[r2SCAN] P vacancy near the Al₂O₃/InP(001) (In-terminated) interface, 2.0 Å below interface 1 on the InP side, top Al₂O₃/cation-terminated InP(001) interface (remark: one site in one model; one charge is only metastable; includes a wider rearrangement of the stack; the same calculation in HSE06 missed its lab check): transition level above valence band of InP (+3/+1) = -0.33 eV, transition level above valence band of InP (+2/+1) = -0.90 eV
[HISS] interstitial H close to the interface of HfO₂ on the In-terminated (001) surface of InP, 4.5 Å into the InP from interface 2, the lower cation-terminated (001) face of InP against HfO2, bonded to 1 H at charge +1, bonded to 1 In at charge -1 (remark: one site in one model; a metastable level in HSE06; its depth differs with its charge; the same calculation in HSE06 missed its lab check): transition level above valence band of InP (0/-1) = 1.25 eV